Compound	Space group	Method	First-shell ⟨d⟩ at the Lu site [angstrom]
Lu$_3$AgO$_6$	P2/m, No. 10	r2SCAN	2.288